First-principles data

| Compound | Space group | Theory | Remark | Result |
|---|---|---|---|---|
| tetragonal potassium pentafluoroaluminate | P4/mmm | GGA-PBE | - | energy of formation -3.23 eV per atom |
| Mg2HgSb2 | P3m1 | r²SCAN+rVV10 | - | energy of formation -0.26 eV per atom |
| orthorhombic Pd<sub>4</sub>Cu<sub>2</sub>BaO<sub>8</sub> | Cmmm | r²SCAN | - | largest atomic moment 0.47 μB; magnetisation 0.00 T; size of the spin polarisation at Fermi level 0.0 %; lead of parallel spins over the best other order -19 meV per magnetic atom |
| layered perovskite MgRb<sub>2</sub>F<sub>4</sub> | - | PBEsol, at 300 K with vibrations | - | volume at 300 K with vibrations by PBEsol 16.60 Å³ per atom |
| BaPtO3 | Pnma | r²SCAN | - | energy of formation -1.74 eV per atom |
| hexagonal Ta<sub>2</sub>GeN | P6<sub>3</sub>/mmc | r²SCAN | - | energy of formation -0.58 eV per atom |
| tetragonal PtAgCs<sub>2</sub>Cl<sub>5</sub> | P4/mmm | LDA | - | theoretical least direct gap 0.94 eV |
| orthorhombic calcium metasilicate | Imma | r²SCAN | - | net moment 0.00 μB per atom |
| tetragonal Rh<sub>2</sub>CsP<sub>2</sub> | I4/mmm | GGA-PBE | - | net moment 0.00 μB per atom |
| Ta6Nb4W2Au3 | Cmmm | r²SCAN | - | volume 17.6 Å³ per atom |
| monoclinic Bi<sub>2</sub>AuRb<sub>5</sub> | C2/m | HSE06 | - | band gap by HSE06 0.60 eV |
| Na2(ClO4)F | Ima2 | r²SCAN | - | volume 14.1 Å³ per atom |
| orthorhombic Er<sub>7</sub>Si<sub>2</sub>Po<sub>2</sub> | Imm2 | r²SCAN | 4f moments left out | largest atomic moment 0.14 μB; magnetisation 0.07 T; size of the spin polarisation at Fermi level 13 % |
| tetragonal SnSiS<sub>4</sub> | I-4 | r²SCAN+rVV10 | - | density 3.11 g/cm³; cohesive energy 4.03 eV/atom |
| orthorhombic Na<sub>2</sub>RbBO<sub>3</sub> | Pmmn | r²SCAN+rVV10 | - | density 2.46 g/cm³; energy above competing phases 222 meV/atom; cohesive energy 4.52 eV/atom |
| GdHg | Pm-3m | r²SCAN | - | bulk modulus 68 GPa |